Calculations on PtNiGeSi [Pm, No. 6] with LDA yield an electronic DOS in a window of about ±0.2 eV centered on the Fermi energy of 0.322 states/eV per atom.
Calculations on HgBr [I4/mmm, No. 139] (-0.8% strain applied along the [100] axis) with rev-vdW-DF2 yield a strain energy of 0.028 meV per atom and a uniaxial stress (tension positive) of -0.028 GPa.
Calculations on ordered Sn0.25Ge0.375Si0.375 [P3m1, No. 156] with LDA yield a cell volume per atom of 23.8 Å^3/atom.
Calculations on InGa3Se2S2 [P3m1] (-1.5% uniaxial strain along [1-100]) with LDA yield a strain energy of 1.450 meV per atom and a uniaxial stress (tension positive) of -1.347 GPa.
With rev-vdW-DF2, we obtain for ordered WS0.25Se1.75 [P3m1, No. 156] (biaxial ε_∥ = +0.8%, (0001) plane) a cell volume per atom of 20.5 Å^3/atom.
Calculations on Mo6NiTe8 [R-3, No. 148] with SevenNet-l3i5 (machine-learned potential) yield a cell volume per atom of 23.3 Å^3/atom.
With PBEsol, we obtain for HfZr4CN4 [Imm2, No. 44] a cell volume per atom of 11.9 Å^3/atom.
With rSCAN, we obtain for InAlO3 [R3c, No. 161] (biaxial ε_∥ = +1.5%, (0001) plane) a calculated E_g of 2.92 eV.
Calculations on W2SeTe3 [P3m1] (-1.6% biaxial strain in the (0001) plane) with LDA yield a calculated E_g of 0.60 eV.
Calculations on Hg4ZnTe5 [I-4m2] (+1.5% biaxial strain in the (110) plane) with AM05 yield a cell volume per atom of 35.0 Å^3/atom.
Calculations on Sb2GaP3 [Imm2, No. 44] with PBEsol yield a ρ of 5.296 g/cm3, an average nearest-neighbor distance of 2.498 angstrom, a unit-cell parameter a of 3.881 angstrom, a b lattice parameter of 15.84 angstrom and an avg. NN distance at the Sb site (4 neighbors) of 2.690 angstrom.
Calculations on 211 MAX phase V2AlC with PBE yield an electronic DOS in a window of about ±0.2 eV centered on the Fermi energy of 0.577 states/eV per atom.
Calculations on RbNaPb2Br6 [P4/mmm, No. 123] with LDA yield a cell volume per atom of 38.1 Å^3/atom.
Calculations on Sn2GeTe3 [P-3m1] with PBE (remark: doubtful: the gap is so narrow that the bands may be crossed or inverted) yield a calculated direct band gap of 0.146 eV.
With PET-MAD-S 1.6 (machine-learned potential), we obtain for InGaAlP3 [Cm] a Voigt–Reuss–Hill shear modulus of 41.08 GPa and a Hill-averaged Young's modulus of 104.0 GPa.
With HSE06@PBE, we obtain for TlGaSeTe [Fmmm, No. 69] a calculated direct band gap of 0.852 eV.
Calculations on a nanosheet of Hf2VSe6 (strained -1% along both in-plane axes) with WC yield an electronic DOS in a window of about ±0.2 eV centered on the Fermi energy of 0.512 states/eV per atom, a spin polarization ratio near the Fermi energy of 82.42 % and a maximum local spin moment of 1.194 μB.
With SevenNet-l3i5 (machine-learned potential), we obtain for Pb3MgNb2O9 [P-3m1, No. 164] (remark: without LO-TO splitting) a highest Γ-point phonon frequency of 798 cm^-1.
With WC, we obtain for Ti4V3N7 [C2/m, No. 12] an electronic DOS in a window of about ±0.4 eV centered on the Fermi energy of 0.487 states/eV per atom.
With SevenNet-0 (machine-learned potential), we obtain for Na2NbSbO6 [R-3, No. 148] (remark: without LO-TO splitting) a highest Γ-point phonon frequency of 819 cm^-1.
Calculations on beta-SiC (-3% biaxial strain parallel to (001), zero out-of-plane strain) with GW (G0W0 from PBE) yield a calculated E_g of 2.04 eV. As measured, unstrained SiC (β (cubic, diamond-type), F-43m) has a band gap of 2.2 eV.
Calculations on LiPdGa2 [Fm-3m] with vdW-DF2 yield a lowest optical phonon frequency at Γ (imaginary shown as negative) of 108.9 cm^-1.
Calculations on ReMoN2O2 [Pc, No. 7] (6 GPa) with PBE yield a cell volume per atom of 9.9 Å^3/atom.
With PBEsol, we obtain for MgHfO3 [Pnma, No. 62] a ρ of 7.482 g/cm3, an average nearest-neighbor distance of 2.045 angstrom, a unit-cell parameter a of 5.449 angstrom, a b lattice parameter of 7.744 angstrom, a lattice constant c of 5.276 angstrom and an avg. NN distance at the Hf site (6 neighbors) of 2.071 angstrom.